First-principles data

Within PBEsol, the (100) face of SnAgPd4 (space group C2/m) (8.4 Å slab) is found to have a density of states within about 0.2 eV of the Fermi level of 0.486 states/eV per atom.

Within PBEsol, GaNbZr (space group P4/nmm) is found to have a density of states within about 0.2 eV of the Fermi level of 0.803 states/eV per atom, an elastic constant C11 of 165.0 GPa, an elastic constant C12 of 168.7 GPa, an elastic constant C13 of 81.59 GPa, an elastic constant C33 of 286.4 GPa and an elastic constant C44 of 73.29 GPa.

Within HSE06, B4PAsBiSb (space group Pm) is found to have a mean distance from Sb to its 4 nearest neighbours of 2.220 Å and a mean distance from Bi to its 4 nearest neighbours of 2.269 Å.

Mg2GaAl3O8 (space group R3m) was studied in PBEsol, where its formation energy equals -2.87 eV/atom.

Within PBEsol+DMFT, the neutral zirconium vacancy (next to 8 Fe and 6 Zr) in RhFe2Zr3 (space group P4/mmm) (calculated in a cell of 24 atoms) is found to have a largest lasting moment of a d shell in the paramagnet of 0.526 μB and a largest instantaneous moment of a d shell of 1.839 μB.

Within r2SCAN+D4, Au substituting for Hg (site 2 of 2) in MgHgSe2 (space group P1) (25% Au) is found to have a net spin moment of the cell of 1 μB and a largest spin moment on one atom of 0.311 μB.

The (101) face of Ag6Ba2As5 (space group I4/mmm) (13.4 Å slab) was studied in BEEF-vdW, where its density of states within about 0.2 eV of the Fermi level equals 0.379 states/eV per atom.

Within r2SCAN, a magnesium substitutional on bismuth (site 1 of 2) in Bi2MnGeS6 (space group R3) (1 of 6 replaced) (remark: not the ground state) is found to have a mean distance from the doped site to its 6 nearest neighbours of 2.634 Å.

Within PET-MAD-S 1.6 (machine-learned potential), a substitutional cadmium impurity in Al (space group I4/mmm) (1 of 36 replaced) is found to have a substitution energy of 0.56 eV.

Sn substituting for Tl in KTlSe3 (space group Cmc21) (1 in 8) was studied in PBEsol, where its computed gap between filled and empty levels equals 0.000 eV.

The (110) face of Al2IrCr (space group Fm-3m) (8.5 Å slab) was studied in PET-OMat-S (machine-learned potential), where its surface energy equals 1.62 J/m2.

Within r2SCAN+SOC, the (110) surface of ZrRuSb (space group F-43m) (11.1 Å film) (remark: doubtful: it includes the strain energy of another functional's geometry) is found to have a surface energy of 1.45 J/m2.